Simulation summary

crystal	system	theory	remark	result
a-In-Zn-O (cation ratio In:Zn = 1:5)	Zn atom (bonded to 4 O at 1.94 to 2.05 Å) (the higher in coupling of 2 such), defect-free, melt-quenched sample 3	LAK on r2SCAN geometries	such values missed their lab check; a learned potential made the glass	quadrupole coupling C_Q of ⁶⁷Zn 16.9 MHz
a-Ga-Zn-O (cation ratio Ga:Zn = 1:5)	Zn atom (bonded to 4 O; 3.64 Å from the defect) at interstitial H (charge +1; as a hydroxyl; nearest metals Zn at 2.3 Å, Zn at 2.5 Å, Zn at 2.5 Å, Zn at 2.6 Å and Zn at 2.7 Å)	LAK on r2SCAN geometries	such values missed their lab check; a learned potential made the glass; the sign means little, as η is near 1	quadrupole coupling C_Q of ⁶⁷Zn -16.3 MHz
a-In-Zn-O (cation ratio In:Zn = 1:3)	Zn atom (bonded to 4 O; 3.38 Å from the defect) at interstitial H (charge -1; as H on metal; nearest metals Zn at 1.6 Å, In at 1.9 Å, Zn at 2.4 Å, Zn at 3.1 Å and Zn at 3.4 Å)	r2SCAN meta-GGA	such values missed their lab check; a learned potential made the glass; usually not the lowest form at this charge; the sign means little, as η is near 1	quadrupole coupling C_Q of ⁶⁷Zn 17.1 MHz; field-gradient asymmetry η 0.96
amorphous Ga-Zn oxide (Ga:Zn = 1:2)	Zn atom (bonded to 4 O; 3.44 Å from the defect) at an O vacancy with one H 2.6 Å away (charge -1; as H on metal; the missing O was bonded to 4 Zn; the metals nearest to the vacant site are Zn at 1.5 Å, Zn at 1.6 Å, Zn at 1.8 Å, Zn at 2.1 Å and Zn at 3.5 Å)	LAK on r2SCAN geometries	such values missed their lab check; a learned potential made the glass; metals trap two of the electrons, and in HSE06 such forms are almost never as stable as charge +1	quadrupole coupling C_Q of ⁶⁷Zn -24.0 MHz